According to PBEsol on HSE06 geometries, Cr at the Si position (Cr_Si) in 4H-silicon carbide (4H polytype, charge 0, spin 1, on the quasi-cubic site of Si, about C3v symmetry, nucleus: Cr with 4 C at 1.94 to 1.97 Å, part of the defect and with the most spin) (remark: transition-metal guests' couplings missed their lab check; the orbital term is left out, and may be large) has a ⁵³Cr isotropic hyperfine parameter a of 17.5 MHz and a b(⁵³Cr) (hyperfine convention A∥ = a_iso + 2b) of -1.24 MHz.